Calculated properties

Q: What does optB86b-vdW on r2SCAN geometries give for solute Zr atoms in V2N (divanadium nitride) (P-31m) (element-rich limits at μi = μi(pure element) or where a vacancy formation energy reaches zero, other compounds neglected) (remark: the same calculation in r2SCAN missed its lab check)?
A: The equilibrium Ea for V-vacancy-assisted diffusion from the ground-state site, V-rich is 5.16 eV and the activation energy for V-vacancy-mediated diffusion at equilibrium under N-rich conditions, referenced to the most stable site is 3.52 eV.

Task: estimate the r2SCAN molecular dynamics result for the recoil ejection of HfF from the surface of reconstructed clean m-HfO2(001) surface, subsequently with O exchanged for 2 F (8.5 per nm²) (outward normal recoil direction for the entire HfF unit, held by 1 Hf-O and 5 Hf-F bonds to the surface, Hf 1.57 Å below the uppermost atom, 1.06 nm² slab at 0 K) (remark: not checked against measurements).
Answer: estimated kinetic energy of outward center-of-mass motion of escaped HfF4 for a recoil of 6.698 eV 0.45 eV, estimated kinetic energy of outward center-of-mass motion of escaped HfF4 for a recoil of 7.066 eV 0.76 eV, estimated kinetic energy of outward center-of-mass motion of escaped HfF4 for a recoil of 10.92 eV 4.16 eV, estimated kinetic energy of outward center-of-mass motion of escaped HfF4 for a recoil of 18.2 eV 11.29 eV and estimated kinetic energy of outward center-of-mass motion of escaped HfF4 for a recoil of 30.34 eV 20.65 eV

Task: estimate the RPBE on r2SCAN geometries result for interstitially incorporated K in amorphous W50Si20N30 (seeded in the largest open-volume sites and relaxed, site-averaged) (remark: not checked against measurements; a learned potential made the glass).
Answer: solution energy relative to bulk K 3.17 eV

Task: estimate the r2SCAN-D4//ωB97X-D3(BJ) result for the gas-phase dissociative electron attachment e⁻ + TeCl(OtBu) → Te(OtBu) + Cl⁻ (remark: not checked against measurements).
Answer: 0 K thermochemical limit for the reaction -0.81 eV

Task: estimate the DFT-r2SCAN result for an O atom (bonded to 4 In; 3.94 Å from the defect) at an O vacancy (charge 0; the missing O was bonded to 3 In; nearest metals In at 1.8 Å, In at 1.9 Å, In at 2.2 Å, Zn at 3.4 Å and Zn at 3.5 Å) in amorphous In-Zn-O with In:Zn = 5:1 (remark: not checked against measurements; a learned potential made the glass; it may ionize in a larger cell; includes a lasting rearrangement of the glass; with the core hole its sign may differ).
Answer: initial-state ΔBE(O 1s) vs. the O mean in the defect-free film 0.13 eV and O 1s binding energy shift in the initial-state approximation, relative to the same atom without the defect 0.05 eV

Q: What does DFT-r2SCAN give for tantalum-site iron (Fe(Ta)) in Aurivillius-phase strontium bismuth tantalum oxide (Cmc2_1)?
A: The dNN(Fe–O) at q = -2 is 1.89 angstrom, the off-center displacement of Fe (charge state -2) is 0.07 angstrom, the dNN(Fe–O) at q = -3 is 1.96 angstrom and the off-center displacement of Fe (charge state -3) is 0.05 angstrom.

Q: What does PBE0-D3(BJ)//ωB97X-D3(BJ) give for the gas-phase abstraction Sc(Me-amd)3 + CH3 → Sc(CH3NC(CH2)NCH3)(Me-amd)2 + CH4 (Me-amd: N,N'-dimethylacetamidinate) (remark: the same calculation in ωB97M-V missed its lab check on activation energies)?
A: The enthalpy of activation at 298 K (doublet pathway, from separated reactants) is 22.3 kJ/mol.

Task: estimate the DFT-r2SCAN result for a-La2O3/a-SiO2 interface with a nearby oxygen vacancy (2-coordinated site (all Si) in a-SiO2, 1.6 Å away from interface 1, EF at the top of the a-La2O3 valence band, μ set by molecular O2) (remark: one site in one model; a nearby site is lower; a lower state of another sort isn't counted; not checked against measurements).
Answer: defect formation energy in charge state +1 5.59 eV

Task: estimate the ωB97X-D3(BJ) result for gaseous B(CH3)(OCH3)2.
Answer: permanent electric dipole moment (μ) 1.51 D

Task: estimate the DFT-HSE06 result for a nitrogen–nitrogen defect pair (N(O)–N(O)) in theta-aluminum(III) oxide (charge -1, spin 1/2, on the O site with 3 Al at a mean 1.79 Å and the O site with 3 Al at a mean 1.79 Å, about C2h symmetry, nucleus: O with 3 Al at 1.78 to 1.87 Å, 2.92 Å from the atom with the most spin, mean of 4 alike) (remark: this charge is never the stable one).
Answer: ¹⁷O principal hyperfine coupling constant (smallest in magnitude) -0.97 MHz, intermediate-magnitude principal value of the ¹⁷O hyperfine tensor -1.03 MHz, largest-magnitude principal value of the ¹⁷O hyperfine tensor -4.42 MHz and core-polarization contribution to the ¹⁷O isotropic hyperfine coupling constant 0.74 MHz

Task: estimate the HSE06 on r2SCAN geometries result for an O atom (bonded to 3 In at 2.04 to 2.17 Å) (the higher in coupling of 2 such) in amorphous In2O3 (a-In2O3) (no defects, quench #7) (remark: such values missed their lab check; a learned potential made the glass).
Answer: NQCC C_Q for ¹⁷O 5.86 MHz

Task: estimate the r2SCAN+rVV10 result for layered hexagonal (held flat) AlN with Be on 16.7% of the cation sites and Ti on 16.7% of the cation sites (stress-free, one quasi-random Al32Be8Ti8N48 cell).
Answer: mean Bader net atomic charge on aluminum 2.52 e, mean Bader net atomic charge on beryllium 1.75 e, mean Bader net atomic charge on titanium 2.05 e and mean Bader net atomic charge on nitrogen -2.32 e

Q: What does HSE06-D3(BJ)//r2SCAN+rVV10 give for the reaction Sn-O-H* + InMe3 → Sn-O-InMe2* + CH4 (next cycle's ligand exchange; following O-H* + SnCl4 → O-SnCl3* + HCl and then O-SnCl3* + H2O → O-SnCl2(OH)* + HCl and then O-SnCl2(OH)* + H2O → O-SnCl(OH)2* + HCl and then O-SnCl(OH)2* + H2O → O-Sn(OH)3* + HCl; the grafted Sn is bonded to one O and one OH of the surface) on α-cristobalite SiO2(101) surface with 4.9 single silanol groups/nm² (computational cell spanning 1.63 nm^2) (remark: not checked against measurements; other bonds change too; the starting surface has a lower form)?
A: The ΔE from infinitely separated reactants to infinitely separated products is -1.75 eV, the energy of the adsorbed products relative to the separated reactants, prior to desorption is -1.86 eV and the desorption energy E_des of the gaseous product is 0.11 eV.

Task: estimate the optB88-vdW//rev-vdW-DF2 result for N2H4 adsorbed on Mo(110) precovered with 1.1 PhMe per nm² (periodic surface cell of 1.75 square nanometres) (remark: the same calculation in rev-vdW-DF2 missed its lab check on clean surfaces; the clean surface's cell may differ in width).
Answer: E_ads − E_ads(clean surface), positive if weaker 0.20 eV

Task: estimate the HSE06 on r2SCAN geometries result for InGaZnO4 (R3m) with Br on 6.25% of the O sites (3.1×10²¹ cm⁻³) (crystal with Ga and Zn in separate layers, periodic array of neutral dopants, site beside 1 Ga and 3 Zn, at the undoped r2SCAN lattice, site symmetry 3m, no spin-orbit coupling) (remark: not checked against measurements; the structure may be peculiar to so small a cell).
Answer: band-unfolding weight on the Fermi surface 66 %, Br character of the band at the Fermi surface 1.0 % and projection of the pristine host band onto the atom the dopant replaces, at the Fermi surface 2.5 %

Task: estimate the PBEsol on HSE06 geometries result for an O vacancy with added H (charge +3; 1.6 Å into the amorphous Al2O3 from the interface; nearest its centre are H at 0.0 Å, O at 1.0 Å and O at 1.7 Å) in a stack of β-phase Ga2O3(-201) with an amorphous Al2O3 overlayer (remark: atoms' shifts narrowly missed their lab check; one small model of the interface; the glass has partly ordered; includes a wider rearrangement of the stack; atoms move off their sites; the passivant doesn't stay bonded at the defect).
Answer: initial-state O 1s BE with the defect minus that without it, for one atom 1.0 Å from the defect center 1.80 eV, initial-state O 1s BE with the defect minus that without it, for one atom 1.7 Å from the defect center 0.40 eV, initial-state Al 2p BE with the defect minus that without it, for one atom 2.2 Å from the defect center 0.44 eV, initial-state Al 2p BE with the defect minus that without it, for one atom 2.4 Å from the defect center 0.80 eV, initial-state Al 2p BE with the defect minus that without it, for one atom 2.6 Å from the defect center -0.05 eV and initial-state O 1s BE with the defect minus that without it, for one atom 2.6 Å from the defect center 0.75 eV

Q: What does PBEsol on r2SCAN geometries give for interstitial silver (Ag(i)) diffusion in RuSi (ruthenium monosilicide) (Pm-3m) (remark: not checked against measurements; sensitive to the numerical settings)?
A: The activation energy for migration in three dimensions is 1.43 eV and the dissolution energy of Ag at the rate-limiting saddle point (reference: bulk silver) is 9.61 eV.

Q: What does DFT-HSE06 give for zirconium-site mercury (Hg(Zr)) in baddeleyite (zirconium(IV) oxide) (charge -1, spin 1/2, about C1 symmetry, nucleus: O with 2 Zr at 2.01 to 2.10 Å and 1 Hg at 2.12 Å, 2.69 Å from the atom with the most spin) (remark: this charge is never the stable one)?
A: The ¹⁷O principal hyperfine coupling constant (smallest in magnitude) is -18.4 MHz, the intermediate-magnitude principal value of the ¹⁷O hyperfine tensor is -19.3 MHz, the largest-magnitude principal value of the ¹⁷O hyperfine tensor is -117 MHz and the core-polarization contribution to the ¹⁷O isotropic hyperfine coupling constant is 27.9 MHz.

Q: What does DFT-r2SCAN give for an O atom (bonded to 3 In and 1 Zn; 3.13 Å from the defect) at an O vacancy with one H 2.5 Å away (charge -1; as H on metal; the missing O was bonded to 2 In, 1 Ga and 1 Zn; the metals nearest to the vacant site are In at 1.8 Å, In at 1.9 Å, In at 2.7 Å, In at 3.3 Å and Ga at 3.6 Å) in amorphous In-Ga-Zn-O (In:Ga:Zn = 5:1:3) (remark: such values missed their lab check; a learned potential made the glass; it may ionize in a larger cell; metals trap two of the electrons, and in HSE06 such forms are almost never as stable as charge +1)?
A: The NQCC C_Q for ¹⁷O is 2.20 MHz and the quadrupolar asymmetry parameter ηQ is 0.73.

Q: What does RPBE on r2SCAN geometries give for interstitially incorporated Li in amorphous Ni50Zr50 (seeded in the largest open-volume sites and relaxed, site-averaged) (remark: not checked against measurements; a learned potential made the glass)?
A: The solution energy relative to bulk Li is 0.67 eV.

Task: estimate the DD-RSH-CAM result for Cr on Dy's site in Dy2O3 (Ia-3) (on the 8a site with 6 O neighbours at a mean 2.28 Å).
Answer: dNN(Cr–O) at q = 0 2.07 angstrom, off-center displacement of Cr (charge state 0) 0.00 angstrom, dNN(Cr–O) at q = -1 2.16 angstrom and off-center displacement of Cr (charge state -1) 0.01 angstrom

Task: estimate the RPBE//r2SCAN+rVV10 result for the reaction S(g) → S(surface) on initially bare Si(100), with buckled dimers (p(2×2)), after adsorbing 0.8 S per nm² (1.18 nm² cell) (remark: r2SCAN+rVV10 missed its lab check on metals).
Answer: mean energy of reaction for building up this coverage from zero -4.39 eV

Q: What does optB88-vdW//rev-vdW-DF2 give for the elementary step Al(CH3)F2* + * → Al(CH3)F* + F* on Rh(100) (remark: this method puts whole depositions too far uphill)?
A: The surface reaction energy ΔE, each adsorbate in its own cell is 0.66 eV.

Task: estimate the DFT-r2SCAN result for an O atom (bonded to 1 In and 2 Ga; to 2 In and 2 Ga without the defect; 3.87 Å from the defect) at an O vacancy holding two H (charge +2; as one H on metal and a hydroxyl; the missing O was bonded to 3 In and 1 Ga; nearest metals In at 2.0 Å, In at 2.2 Å, Ga at 2.4 Å, In at 2.8 Å and In at 3.8 Å) in amorphous In-Ga-O with In:Ga = 1:1 (remark: not checked against measurements; a learned potential made the glass; without the cell's charged background, about 0.2 eV higher per unit of positive charge; with the core hole its sign may differ).
Answer: initial-state ΔBE(O 1s) vs. the O mean in the defect-free film 0.15 eV and O 1s binding energy shift in the initial-state approximation, relative to the same atom without the defect 0.25 eV

Task: estimate the optB86b-vdW result for a parallel bilayer of CdI2-type ZnCl2 on GaS in AbbA BcA stacking (stacking order: bottom → top, anions: uppercase, in-plane lattices: strained to match) (remark: not checked against measurements).
Answer: van der Waals gap (distance between facing atomic planes) 3.122 angstrom, electrostatic potential offset between vacuum plateaus (top minus bottom) 72.7 mV, ω_shear (rigid layers) 16.4 cm-1 and interlayer breathing mode frequency in the rigid-layer approximation 34.0 cm-1

Task: estimate the DFT-HSE06 result for B on Mg's site next to a vacancy of O in MgO (Fm-3m) (charge +2, spin 1/2, about Cs symmetry, nucleus: O with 6 Mg at 2.05 to 2.12 Å, 2.1 Å from the atom with the most spin, mean of 2 alike).
Answer: ¹⁷O principal hyperfine coupling constant (smallest in magnitude) -17.1 MHz, intermediate-magnitude principal value of the ¹⁷O hyperfine tensor -17.1 MHz, largest-magnitude principal value of the ¹⁷O hyperfine tensor -27.9 MHz and core-polarization contribution to the ¹⁷O isotropic hyperfine coupling constant 2.52 MHz

Q: What does harmonic transition-state theory on rev-vdW-DF2 give for Al(CH3)3* dissociation to Al(CH3)2* + CH3* on CH3-precovered Ru(10-15) (7.4 CH3 nm⁻²) (periodic surface cell of 1.35 square nanometres) (remark: this method missed its lab check on clean surfaces' barriers; the layer rearranges into a higher form than its reference, and a lower one may exist; any barrier to entering the layer is left out; may be too fast, as any rise to the separated fragments isn't counted)?
A: The log10 γ (reaction probability per gas-phase collision with the surface, no blocking by the layer, 300 °C) is -0.2.

Task: estimate the DFT-HSE06 result for a vacancy–silicon defect pair (v(O)–Si(Y)) in cubic yttrium sesquioxide (charge 0, spin 1/2, on the Y site with 6 O at a mean 2.28 Å, about C1 symmetry, nucleus: Y with 5 O at 2.21 to 2.32 Å, 3.22 Å from the atom with the most spin) (remark: this charge is never the stable one; the isotropic part lacks core polarization).
Answer: isotropic part of the ⁸⁹Y hyperfine tensor 4.38 MHz and Y-89 axial HFCC b (A∥ = a_iso + 2b) -1.72 MHz

Task: estimate the r2SCAN with HSE06 band edges result for the phosphorus interstitial (P(i)) in zinc blende ZnS (remark: a lower state may be missing; a charge may not be stable; the host's gap may be too narrow).
Answer: (+1/+2) defect level above the top of the valence band 0.61 eV and (+1/+2) defect level below the bottom of the conduction band 2.76 eV

Q: What does TASK on r2SCAN+rVV10 geometries give for 2H-MoSe2 (P63/mmc) with a substitutional Mn_Mo density of 6.7×10²⁰ cm⁻³ (4.17% of the Mo sublattice) (no SOC, bulk layered, periodic neutral dopants at the undoped r2SCAN+rVV10 lattice constants, mm2 site) (remark: not checked against measurements; another form is close in energy, and other methods may prefer it; one dopant per cell can't show mixed charge states)?
A: The host-band free-carrier count per dopant is 0.00.

Task: estimate the LAK on r2SCAN geometries result for an O atom (neighbours Zn at 1.91 Å (which has 4 O), Zn at 1.92 Å (4 O), Zn at 1.92 Å (4 O), Zn at 2.10 Å (4 O); 2.66 Å from the defect) at an O vacancy with one H 2.9 Å away (charge -1; as H on metal; the missing O was bonded to 4 Zn; the metals nearest to the vacant site are Zn at 1.5 Å, Zn at 1.6 Å, Zn at 1.8 Å, Zn at 2.3 Å and Zn at 3.2 Å) in amorphous In-Zn-O with In:Zn = 1:2 (remark: such values missed their lab check; a learned potential made the glass; it may ionize in a larger cell; metals trap two of the electrons, and in HSE06 such forms are almost never as stable as charge +1; the sign means little, as η is near 1).
Answer: NQCC C_Q for ¹⁷O 1.91 MHz and quadrupolar asymmetry parameter ηQ 0.91

Task: estimate the r2SCAN-D4//ωB97X-D3(BJ) result for the gas-phase insertion WOF4 + SiF2 → WO(SiF3)F3 (remark: the same calculation in ωB97M-V missed its lab check on activation energies).
Answer: activation enthalpy at 298 K relative to the separated reactants on the singlet surface -19.9 kJ/mol